First-principles data

* bare Nb(110), ordered monolayer of the thiol C12H26S (R-SH → RS* + ½ H2, R = dodecyl), 5.21 molecules per nm², 2 per cell: BEEF-vdW on rev-vdW-DF2 geometries (remark: not checked against measurements) grafting energy per molecule from the vapour onto the ungrafted surface (favourable when negative) -2.98 eV, work function of the bare surface 4.68 eV
* 4H-silicon carbide [P63mc, #186], complex of Ga replacing Si and an O interstitial defect, most favourable atomic arrangement for each defect charge: HSE06 hybrid DFT (remark: not checked against measurements) ΔE_f (q = 0) at a hydrostatic volume change ΔV/V_0 = -1.5% 318 meV, ΔE_f (q = 0) at a hydrostatic volume change ΔV/V_0 = +1.5% -310 meV, formation energy at -2% (001) biaxial strain relative to the unstrained crystal, q = 0 549 meV, formation energy at +2% (001) biaxial strain relative to the unstrained crystal, q = 0 -658 meV, change in defect formation energy at -1% strain under uniaxial stress along [100] for charge state 0, most favorable orientation 72 meV, change in defect formation energy at +1% strain under uniaxial stress along [100] for charge state 0, most favorable orientation -155 meV